First-principles data

LDA (VWN) predicts that HfNaTeSe [R3m, #160] (pressurized to 8 GPa) has a density of states within about 0.2 eV of the Fermi energy of 0.409 states/eV per atom and an average band velocity magnitude at E$_{F}$ of 5.175 10⁵ m/s.

LDA gives Co2ZrSnH6 [Amm2] (no spin) a density of states within about 0.2 eV of the Fermi energy of 0.483 states/eV per atom.